We ran RPBE on rescaled r2SCAN geometries on a free-standing 0.87 nm thick (111) film of orthorhombic TiSi2 [Fddd] (with a the shortest axis and c the longest, 14 atomic layers, both faces Si-terminated and cut 0.28 Å above the next Si layer, with 4.4 Cl atoms/nm² adsorbed in an ordered layer on the top face, 300 K, current along [10-1]) (remark: not checked against measurements; for the clean film: partly reconstructed from the ideal cut) and found that its ratio to the clean film's ballistic conductance (along the same crystal direction) is 0.929.
When a free-standing 0.68 nm thick (112) film of tetragonal NbAs [I4_1md] (6 atomic layers, unlike faces with the top one Nb-terminated, with 3.2 N atoms/nm² adsorbed in an ordered layer on the top face, 300 K, current along [11-1]) is calculated with r2SCAN (remark: not checked against measurements; magnetic here, unlike the bulk, perhaps spuriously; functionals differ widely on its moments; very sensitive to the Fermi level; for the clean film: gapped, so only thermal carriers conduct and the value is very unsure), the ratio to the clean film's ballistic conductance (along the same crystal direction) is 2.08.